Compound, Space group, Case, Method, Remark, S 2p XPS chemical shift vs. S on the O site (q = 0) [eV], Initial-state S 2p binding-energy shift with respect to the S_O defect with charge 0 [eV], Final-state contribution to the S 2p core-level shift relative to S on the O site in charge state 0 [eV]
monoclinic HfO2, P21/c, "Ba on Hf's site next to S on O's site, charge +2, on the O site with 3 Hf at 2.04 to 2.14 Å, atom: S with 2 O at 1.65 to 1.66 Å, 4 Hf at 2.47 to 3.31 Å and 1 Ba at 3.14 Å, part of the defect", r2SCAN ΔSCF, "such values missed their lab check, which had only other elements", 4.93, 4.73, 0.20